First-principles data

RuSi (space group Pm-3m, no. 221), Mn dissolved, rich limits set by the pure elements or spontaneous vacancies, ignoring other compounds
functional: r²SCAN
remark: this method missed its lab check; this route is in doubt
equilibrium activation energy of diffusion by Ru vacancies, from its most stable site (Ru-rich): 4.93 eV
equilibrium activation energy of diffusion by Ru vacancies, from its most stable site (Si-rich): 4.64 eV

Ru2Al3 (space group I4/mmm, no. 139), K dissolved, rich limits set by the pure elements or spontaneous vacancies, ignoring other compounds
functional: RPBE on r2SCAN geometries
remark: the same calculation in r2SCAN missed its lab check; may not be converged with the cell's size; this route is in doubt
equilibrium activation energy of diffusion by Ru vacancies, from its most stable site (Ru-rich): 5.48 eV
equilibrium activation energy of diffusion by Ru vacancies, from its most stable site (Al-rich): 2.70 eV